Computed values

clean Si(100)-p(2×2) with buckled dimers, surface Si atom (bonded to 3 Si, and to N of the adsorbate; 0.4 Å below the adsorbate-free surface's top heavy atom) beside the adsorbed product of the step Hf(NEtMe)4 → Hf(NEtMe)3* + NEtMe*, at a coverage of 0.85/nm²; HSE06 ΔSCF on r2SCAN+rVV10 geometries (remark: its lab check passed, but had no case like this; the product may have lower forms); EB(Si 2p3/2) (adsorbate-free surface E_vac = 0, calibrated to one experimental line): 105.01 eV; binding energy offset of the silicon 2p3/2 photoemission peak from the substrate's own peak: 0.72 eV